Simulation summary

Crystal & Symmetry & Case & Functional & Remark & Result \\
\hline
Si(GeH$_3$)$_2$(OH)-SiH$_3$/F⁻ etch reaction (SiGe cluster model, Si-Si bond breaking, aqueous) & - & associative pathway, 3 additional explicit waters, etchant concentration 1 mol/L & LC-ωPBE-D3(BJ)/SMD//B3LYP-D4 & this method missed its lab check & ΔG of the reactant complex vs. separated reactants (25 °C) 20.8 kJ/mol; relative Gibbs energy of TS1 (Si-F formation, 25 °C, separated reactants taken as zero) 53.2 kJ/mol; relative free energy ΔG of the adduct IM1 at 25 °C (separated reactants taken as zero) 43.4 kJ/mol; ΔG‡ of TS2 (Si–Si scission, 25 °C) measured from the separated reactants 92.1 kJ/mol; free energy of intermediate 2, with the bond cleaved and a new group on the centre, relative to the isolated reactants at 25 °C 76.6 kJ/mol; Gibbs free energy of the product complex relative to the separated reactants at 25 °C -37.9 kJ/mol \\
amorphous InGaZnO4 of low density (4.75 g/cm³) & - & Zn atom (bonded to 3 O at 1.91 to 1.95 Å), defect-free, quenched sample 8 & HSE06 on r2SCAN geometries & such values missed their lab check; a learned potential made the glass & ⁶⁷Zn C_Q 46.1 MHz \\
reaction Ni(cyclo[C(CHCH3)CHCHCHCH])(EtCp)* → Ni(EtCp)* + cyclo[C(CHCH3)CHCHCHCH]* on Si-terminated NiSi2(111) & - & - & r2SCAN+rVV10//rev-vdW-DF2 & this method puts whole depositions too far uphill & energy change of the surface reaction, each species adsorbed on its own -1.93 eV \\
short-circuited Pt/BaTiO$_3$/Pt heterostructure (tetragonal P4mm film, all layers (001)-oriented) & - & 17 cation planes thick, ending in BaO, at -3% biaxial strain, fcc Pt strained to fit the film, single domain, planes counted from the interface that the polarization points away from & r2SCAN+rVV10 & not checked against measurements; an interface reacted & layer-projected DOS at the Fermi energy, cation layer 1 0.016 per eV per cation; layer-projected DOS at the Fermi energy, cation layer 2 0.011 per eV per cation; layer-projected DOS at the Fermi energy, cation layer 3 0.00017 per eV per cation; layer-projected DOS at the Fermi energy, cation layer 4 0.00066 per eV per cation; layer-projected DOS at the Fermi energy, cation layer 5 6.4e-06 per eV per cation; layer-projected DOS at the Fermi energy, cation layer 6 3.7e-05 per eV per cation \\
Si substituting for Al at the Σ7 (321)[-111] symmetric tilt grain boundary in CsCl-type NiAl & - & one solute atom per 0.92 nm² & r2SCAN & not checked against measurements & minimum segregation energy over all sites, relative to a substitutional site in bulk NiAl (negative if bound) -0.53 eV \\
gaseous CoCp(NH3) & - & name: ammine(cyclopentadienyl)cobalt & PBE0-D3(BJ)//ωB97X-D3(BJ) & not checked against measurements & first vertical ionization energy 5.65 eV; ionization energy (adiabatic) 5.66 eV \\
dissociative electron attachment to gas-phase PdI$_2$ yielding PdI⁻ + I & - & - & B2GP-PLYP-D3(BJ)//ωB97X-D3(BJ) & not checked against measurements & E$_{th}$ (thermochemical, 0 K) -0.47 eV \\
α-cristobalite SiO$_2$(101) slab with 4.9 Si-bound CH$_3$ per nm² of surface & - & O atom (in O3; bonded to O, and to C of the surface) of reacted O3 (turned into CH3O3 (with CH3 from the slab, on Si)), adsorption density 0.61 nm⁻² & r2SCAN ΔSCF on r2SCAN+rVV10 geometries & its lab check passed, but had no case like this; other products may be lower; less sure, as electrons probably drifted into a level that the hole pulls down & O 1s core ionization energy (relative to the vacuum level of the surface with no adsorbate, calibrated using one experimental peak) 539.02 eV; O 1s chemical shift referenced to the substrate's own O 1s line 2.20 eV; final-state component of the O 1s CLS (referenced to the substrate line) -0.24 eV \\
gas-phase dissociative electron attachment e⁻ + NiCl2(OMe2) → NiCl(OMe2)⁻ (as loosely held pieces) + Cl & - & - & B2GP-PLYP-D3(BJ)//ωB97X-D3(BJ) & not checked against measurements; a ground state's spin is unsure & E$_{th}$ (thermochemical, 0 K) 3.38 eV \\
neutral P atom interacting with a neutral Fe atom in vacuum & - & pair energy minus the sum of the isolated-atom energies, lowest state found & scalar-relativistic Hartree-Fock & not checked against measurements & interatomic potential at 1.8 Å 2.573 eV; interatomic potential at 2 Å 0.985 eV \\
amorphous HfO$_2$ surface with an OH density of 6.7 nm⁻² & - & H2O adsorbed on a full inhibitor layer of trichloro(propyl)silane (bound by Si(nPr)Cl3 + H* → SiC3H7Cl2* + HCl; 2.5 per nm²), 1.19 nm² supercell & HSE06-D3(BJ)//r2SCAN+rVV10 & r2SCAN+rVV10 missed its lab check on layers' densities and losses; one patch of a glass that a learned potential made & molecular adsorption energy, E(surface + molecule) − E(surface) − E(molecule) -0.70 eV \\
the aqueous cleavage of the Ge-H bond of GeH3-H by HF2⁻ & - & 3 further explicit waters, etchant at 1 mol/L, direct path with no adduct & PBE0-D3(BJ)/SMD//B3LYP-D4 & this method missed its lab check; the change with temperature is unreliable; ωB97M-V's barriers for Ge and SiGe are far above those from measured etch rates & log10 of the pseudo-first-order Eyring rate constant per bond in s⁻¹ at 80 °C and 1 mol/L etchant -6.7 \\
gas-phase dissociative electron attachment e⁻ + SiF3(dmp) → SiF2(dmp)⁻ (rearranged) + F & - & dmp: 3-dimethylaminopropyl & PBE0-D3(BJ)//ωB97X-D3(BJ) & not checked against measurements & E$_{th}$ (thermochemical, 0 K) 5.42 eV \\
WF$_6$ adsorption complex on clean Mo(110) & - & coverage 0.89 per nm², reacted: split into WF5 (on Mo) and F (on Mo), 1 W-F bond opened & vdW-DF2 & the same calculation in r2SCAN+rVV10 missed its lab check; other products may be lower & ΔE$_{ads}$, reactive, from the gas phase (exothermic < 0) -2.72 eV \\
OSG (SiCOH) with one methyl group per three Si atoms (modeled as Si$_{30}$C$_{10}$O$_{55}$H$_{30}$) & - & reaction Si-O + HCl → Si-Cl + H-O of one molecule with one Si-O bond, one site chosen for a low-lying TS, d(Si–O) = 1.62 Å, ∠Si–O–Si = 122°, 4 O on the attacked Si, 2 Si on the leaving O & PBE0-D3(BJ) on r2SCAN+rVV10 geometries & not checked against measurements; the glass is a bond-switching model & energy of the pre-reaction complex relative to the gas-phase molecule and the bare glass -0.42 eV \\
zinc-blende carborundum & - & P interstitial ($\mathrm{P_{i}}$), q = +5, no scattering by free electrons or holes & PBEsol (partly with r2SCAN force constants) + T-matrix and Boltzmann transport & the same calculation in r2SCAN missed its lab check on dopants that give free carriers; the defect's scattering is probably a little low; may not be converged in the phonon mesh & concentration of defects at which the phonon thermal conductivity at 300 K falls by 10% 1.7e+18 cm⁻³; concentration of defects at which the phonon thermal conductivity at 300 K falls by 50% 3.2e+19 cm⁻³ \\
gas-phase dissociative ionization e⁻ + Si(OMe)3(OEt) → Si(OMe)2(OEt) + OCH3⁺ (rearranged) + 2 e⁻ & - & - & ωB97M-V//ωB97X-D3(BJ) & not checked against measurements & E$_{th}$ (thermochemical, 0 K) 12.54 eV \\
gaseous Pd(OH)2⁻ & - & anion of: dihydroxopalladium & ωB97M-V//ωB97X-D3(BJ) & - & ground-state multiplicity 2 \\
gas-phase dissociation TeH(NHMe)⁺ → Te(NHMe) + H⁺ & - & - & ωB97M-V//ωB97X-D3(BJ) & not checked against measurements & 0 K dissociation energy 8.19 eV \\
gas-phase dissociation CF2=CH⁻ → CF2 + CH⁻ & - & parent molecule: 2,2-difluorovinyl radical & ωB97M-V//ωB97X-D3(BJ) & not checked against measurements & 0 K dissociation energy 5.53 eV \\
an antiparallel bilayer of InSe midway between AbbA BaaB and AbbA CbbC stacking & - & sites lettered from the bottom, anions in capitals & rev-vdW-DF2 in Quantum ESPRESSO on VASP's geometries & not checked against measurements; sensitive to the choice of valence shells & energy relative to AbbA BaaB stacking 13.78 meV per unit cell \\
fcc Cu(111) / one sheet of graphene / hcp Ru(0001) junction & - & bottom to top, 16:16:13 surface-cell match, max strain 1.8%, close-packed rows of each layer rotated 0° then 14° from the layer below, zigzag rows for the sheet & rev-vdW-DF2 & the same calculation in r2SCAN missed its lab check; an idealized interface & work of adhesion (between the lower Cu and the graphene) 0.54 J/m²; work of adhesion (between the graphene and the upper Ru) 0.97 J/m² \\
gaseous InCl3(PH3) & - & name: trichloro(phosphine)indium & ωB97M-V//ωB97X-D3(BJ) & not checked against measurements & first vertical ionization energy 11.01 eV; vertical first electron affinity 0.27 eV; adiabatic electron affinity (anion is a weakly bound complex of fragments) 1.89 eV; vertical detachment energy (VDE) of the anion as a loosely bound fragment complex 3.58 eV \\
amorphous In-Ga-Zn oxide (In:Ga:Zn = 2:1:3) & - & In atom (bonded to 5 O; to 6 O without the defect; 3.76 Å from the defect) at an O vacancy (charge 0; the missing O was bonded to 1 In, 1 Ga and 2 Zn; nearest metals Zn at 1.7 Å, In at 1.7 Å, Ga at 2.0 Å, Zn at 2.4 Å and Zn at 3.5 Å) & r2SCAN & not checked against measurements; a learned potential made the glass; it may ionize in a larger cell; includes a lasting rearrangement of the glass; with the core hole its sign may differ & In 1s XPS binding energy shift (initial-state approximation) referenced to the mean of all In sites in the defect-free film 0.48 eV; initial-state indium 1s core-electron binding energy minus that of the same atom without the defect 0.06 eV \\
bare RuAl(110) surface & - & Cl atom (bonded to Si, and to Ru of the surface) of intact adsorbed SiH3Cl, adsorption density 1.00 nm⁻² & PBEsol ΔSCF on r2SCAN+rVV10 geometries & not checked against measurements; at best metastable, as a reacted form is lower & Cl 2p3/2 core-electron binding energy shift (ΔCEBE) relative to Cl bound to Si in an isolated SiH$_3$Cl molecule once the adsorbate-free substrate's work function is added -1.29 eV \\
KNb$_4$O$_6$ & P4/mmm & at the r2SCAN equilibrium geometry & HSE06 & - & G/A (ballistic) across (001) 0.311 ×10¹⁵ S/m²; G/A (ballistic) across (100) 0.315 ×10¹⁵ S/m²; G/A (ballistic) across (110) 0.269 ×10¹⁵ S/m²; G/A (ballistic) across (101) 0.339 ×10¹⁵ S/m²; G/A (ballistic) across (111) 0.305 ×10¹⁵ S/m² \\
α-AlF$_3$ (11-20) & - & reaction Al* + F* + H2(g) → AlH* + HF(g) at a top Al atom (originally bonded to 5 F), 1.39 nm² surface cell & r2SCAN+rVV10 & not checked against measurements & energy change on ligand uptake 1.78 eV \\
a single Co adatom on one layer of pseudomorphic Ni on Cu(100) & - & - & r2SCAN+rVV10 & this method missed its lab check on metal adatoms; the added element's arrangement is assumed & adatom adsorption energy, E$_{ads}$ = E(slab+atom) − E(slab) − E(atom) -4.212 eV \\
H-covered Si(001)-2×1 with unrebonded SB steps & - & reaction Cl(g) + H* → HCl(g) (abstraction by a radical) at a surface Si atom at a step's edge, 4.73 nm² cell & rev-vdW-DF2//r2SCAN+rVV10 & not checked against measurements; other bonds change too & energy of the separated products relative to the separated reactants -1.15 eV; reaction energy from separated reactants to adsorbed products, before desorption -1.39 eV; desorption energy of the gaseous product 0.25 eV \\
β-ZrF$_4$(100) slab & - & reaction Zr(OiPr)3* + F* → Zr vacancy + ZrF(OiPr)3(g) at a top Zr atom (originally bonded to 6 F), 1.54 nm² surface cell & ωB97M-V//r2SCAN+rVV10 & not checked against measurements; a state may be metastable & etch product desorption energy 4.13 eV \\
the aqueous cleavage of the Si-O bond of Si(OH)-O at a corner of the prism Si6O9, on the edge between its two triangles, whose other corners bear H (a cluster model of SiO2) by acid hydrolysis with H3O⁺ & - & 3 further explicit waters, etchant at 1 mol/L, associative path & LC-ωPBE-D3(BJ)/SMD//B3LYP-D4 & this method missed its lab check; probably too high, as the hydronium must stay beside the bond & Δ‡G at 25 °C (greatest increase from the reactants or any preceding local minimum) 98.7 kJ/mol; log10 of the pseudo-first-order Eyring rate constant per bond in s⁻¹ at 25 °C and 1 mol/L etchant -4.5 \\
neutral Ga atom interacting with a neutral Xe atom in vacuum & - & classical trajectories on the repulsive branch of the lowest potential curve found, at the stated c.m. energy & scalar-relativistic PBE0 & not checked against measurements & cross section for momentum transfer at an energy of 100 eV 4.89 Å²; cross section for momentum transfer at an energy of 300 eV 3.00 Å²; cross section for momentum transfer at an energy of 1000 eV 1.67 Å²; cross section for momentum transfer at an energy of 3000 eV 0.873 Å² \\